When Sr$_{3}$ScCrO$_{6}$ (space group R$\bar{3}$c) is calculated with r2SCAN+rVV10 (remark: not the ground state), the maximum site-projected spin moment is 2.497 μB.
We ran r2SCAN on Al substituting for V (site 1 of 3) in TiV3O8 (space group P1) (1 in 9) and found that its a-axis length is 3.657 angstrom, its unit cell dimension b is 6.286 angstrom, its unit cell dimension c is 6.462 angstrom, its average of the 6 shortest interatomic distances from the doping site is 1.908 angstrom and its change in cell volume per atom is -0.690 %.
When the (10$\bar{1}$0) surface plane of MgSc$_{4}$PtCu$_{2}$ (space group R$\bar{3}$m) (6.7 Å thick film) is calculated with HISS, the average DOS within approximately ±0.2 eV of the Fermi level is 0.575 states/eV per atom.
We ran vdW-DF3-opt1 on the (010) surface of Ca2AuGe2 (space group C2/m) (8.9 Å film) and found that its average DOS within approximately ±0.2 eV of the Fermi level is 0.432 states/eV per atom.
When a neutral native Pd interstitial in PdIn (space group P6/mmm) (36-atom supercell) is calculated with r2SCAN, the average DOS within approximately ±0.4 eV of the Fermi level is 0.376 states/eV per atom.
When V$_{2}$AuS$_{4}$ (space group Imm2) is calculated with PBEsol, the average DOS within approximately ±0.2 eV of the Fermi level is 0.672 states/eV per atom.
When Ga-site Si (site 3 of 3) in ordered In$_{0.5}$Ga$_{0.5}$P (space group P$\bar{4}$m2) (substitution level 1/8) is calculated with LDA, the calculated largest energy gap near the Fermi level is 0.613 eV and the calculated E$_{gap}$ (HOMO-LUMO) is 0.000 eV. Experimentally, undoped In0.5Ga0.5P (phase not stated) has a band gap of 1.8 eV.
When the (100) surface of LaPtBN (space group P4/nmm) (7.6 Å film) is calculated with r2SCAN+SOC (remark: doubtful: it includes the strain energy of another functional's geometry), the surface energy per unit area is 1.68 J m⁻².
When a neutral S vacancy in ZrAsS (space group C2/m) (30-atom cell) is calculated with rMS-RPBEl, the average DOS within approximately ±0.4 eV of the Fermi level is 0.219 states/eV per atom.
We ran PBEsol on the (100) surface of Rh2CoSn (space group I4/mmm) (8.0 Å film) and found that its magnetic moment is 0.56 μB per atom.
When KTlLiRhF$_{6}$ (space group F$\bar{4}$3m) is calculated with SevenNet-0 (machine-learned potential), the V/N is 14.2 Å³ per atom.
We ran PET-OMAD-S+D3(BJ) (machine-learned potential) on Se-site Te (site 5 of 5) in TiPt$_{3}$S$_{3}$Se$_{5}$ (space group Cm) (substitution level 1/10) (remark: doubtful: it relaxed to a cell whose proportions differ from the given one's by over 8%) and found that its substitutional energy is 0.31 eV.
When the (100) surface of UNCl (space group P4/nmm) (7.6 Å film) is calculated with r2SCAN, the E$_{vac}$ − E$_{CBM}$ is 3.34 eV.
We ran r2SCAN+SOC on Si-site Ga in Mg$_{2}$Si (space group Pnma) (substitution level 1/16) (remark: doubtful: it includes the strain energy of another functional's geometry) and found that its substitutional energy is 0.20 eV.
We ran rev-vdW-DF2 on Pd-site Ag in Mg$_{5}$PdZn$_{2}$ (space group Fmmm) (substitution level 1/4) (remark: doubtful) and found that its average DOS within approximately ±0.4 eV of the Fermi level is 0.311 states/eV per atom.
We ran OFR2 on C-site Ge in CaC2-type YC$_{2}$ (substitution level 1/16) (remark: doubtful: it includes the strain energy of another functional's geometry) and found that its substitutional energy is 1.93 eV.
We ran HISS on the (100) surface plane of Cs$_{2}$CaI$_{4}$ (space group I4/mmm) (9.1 Å thick film) and found that its calculated E$_{gap}$ is 4.70 eV.
We ran PBEsol on the (010) surface plane of Rb$_{2}$ZnAsH (space group P2$_{1}$/m) (8.4 Å thick film) and found that its IP is 2.49 eV.
When O-site F in CsRb$_{2}$IrO$_{4}$ (space group I$\bar{4}$m2) (substitution level 1/16) is calculated with SevenNet-0 (machine-learned potential), the substitutional energy is -1.97 eV.
We ran r2SCAN on the (11$\bar{2}$0) surface plane of Ga$_{5}$NP$_{3}$As (space group R3m) (5.6 Å thick film) and found that its mean nearest-neighbour (NN) spacing is 2.213 angstrom, its height difference between the highest and lowest nuclei in the film is 4.533 angstrom and its shortest interatomic distance is 1.863 angstrom.
We ran HSEsol on the (010) surface of CsK2CdF5 (space group Immm) (9.6 Å film) and found that its IP is 7.80 eV.
We ran LDA on Te-site Sb (next to 2 Cd and 2 Hg) in Cd$_{3}$HgSe$_{2}$Te$_{2}$ (space group Cm) (substitution level 1/8) (remark: doubtful: it includes the strain energy of another functional's geometry) and found that its substitutional energy is 1.13 eV.
When the (100) surface plane of LiCaBi (space group Pnma) (15.4 Å thick film) is calculated with PBEsol, the calculated E$_{gap}$ is 0.43 eV.
We ran PET-OMat-S (machine-learned potential) on Sb-site Se (site 1 of 2) in ordered InAs$_{0.5}$Sb$_{0.5}$ (space group P1) (substitution level 1/8) and found that its substitutional energy is -0.75 eV.